First-principles data

diffusion of the Al self-interstitial along the Σ5 (210)[001] symmetric tilt grain boundary in L12 Al3Sc by RPBE (remark: not checked against measurements) -> point-defect segregation energy from bulk Al3Sc (negative if exothermic) -2.45 eV
gaseous PtI4, name: platinum tetraiodide by CCSD(T)//ωB97X-D3(BJ) (remark: not checked against measurements) -> ionization energy (adiabatic, cation rearranged) 8.07 eV, electron affinity E(optimized neutral) − E(optimized anion) 4.40 eV
clean RuAl(110), Ru atom (bonded to 6 C, and to Al of the surface) of intact adsorbed (benzene)(1,3-cyclohexadiene)ruthenium, surface coverage 1.00 nm⁻² by PBEsol ΔSCF on r2SCAN+rVV10 geometries (remark: not checked against measurements; partly dissociated, with a bond stretched by over 18%; at best metastable, as a reacted form is lower; less sure for a transition metal in a compound) -> core-level Ru 3d5/2 binding-energy shift (relative to Ru bonded to 10 C in gaseous Ru(C6H6)(chd), after adding the adsorbate-free surface's work function) -0.52 eV
rutile GeO2 [P42/mnm], Si on Ge's site next to a vacancy of Ge, in the lowest form on its migration path by r2SCAN (remark: a rival form or path lies close; an unsure charge correction; not checked against measurements) -> relaxation volume for q = -4, EF at the VBM 6.1 Å³, relaxation volume in charge state -4 with the Fermi level at the conduction band minimum -26.9 Å³
gas-phase electron-impact dissociative ionization Li(allyl) + e⁻ → Li⁺ + allyl + 2e⁻ by r2SCAN-D4//ωB97X-D3(BJ) (remark: not checked against measurements) -> minimum energy thermochemically required for the reaction at 0 K 7.36 eV
HfF4 in the amorphous phase, ligand transfer F* + Hhfac → hfac* + HF, which hands hfac to a top Hf atom (originally bonded to 6 F), 1.39 nm² supercell by r2SCAN+rVV10 (remark: one site of one small amorphous model; the saddle may be that of another motion) -> oxygen-hafnium distance in the transition-state geometry, for the bond that forms 1.95 Å, hydrogen-fluorine distance in the transition-state geometry, for the bond that forms 0.93 Å, hydrogen-oxygen distance in the transition-state geometry, for the bond that breaks 3.14 Å, fluorine-hafnium distance in the transition-state geometry, for the bond that breaks 2.34 Å, minimum possible magnitude of the TS imaginary frequency 254 cm^-1
Al(NH2)2⁻ + NH2 channel of dissociative attachment to Al(NH2)3 in the gas phase by B2GP-PLYP-D3(BJ)//ωB97X-D3(BJ) (remark: not checked against measurements) -> minimum energy thermochemically required for the reaction at 0 K 3.60 eV
gaseous MoF3Cl⁻, quartet, anion of: chlorotrifluoromolybdenum by PBE0-D3(BJ)//ωB97X-D3(BJ) (remark: the doublet is spin-contaminated, so the true gap may differ much) -> ΔE_elec (doublet − quartet) 0.50 eV
amorphous In-Ga-Zn-O (In:Ga:Zn = 10:1:1), In atom (bonded to 6 O at 2.03 to 2.64 Å), quenched structure 3, no defects by HSE06 on r2SCAN geometries (remark: such values missed their lab check, which had only other elements; a learned potential made the glass) -> quadrupole coupling constant C_Q of ¹¹⁵In -288 MHz
clean Cu(111), recoil ejection of Cu from the surface, kick along the outward normal to the Cu atom, which has 9 Cu-Cu bonds to the surface and is outermost, 0.66 nm² cell at 0 K by r2SCAN (remark: this method missed its lab check on differences between elements' cohesive energies) -> rigid dissociation energy for loss of neutral Cu (no atoms relaxed) 4.69 eV
the gas-phase dissociative ionization e⁻ + HfHF → HfF + H⁺ + 2 e⁻ by B2GP-PLYP-D3(BJ)//ωB97X-D3(BJ) (remark: not checked against measurements) -> minimum energy thermochemically required for the reaction at 0 K 16.12 eV
amorphous ternary oxide containing indium and gallium in a mole ratio of 1 to 1, O atom (bonded to 1 In and 2 Ga; 3.66 Å from the defect) at an O vacancy (charge 0; the missing O was bonded to 3 In; nearest metals In at 1.8 Å, In at 2.0 Å, In at 2.0 Å, Ga at 3.2 Å and In at 3.6 Å) by r2SCAN (remark: such values missed their lab check; a learned potential made the glass) -> C_Q (e²qQ/h) of ¹⁷O 4.76 MHz, quadrupole asymmetry parameter η 0.33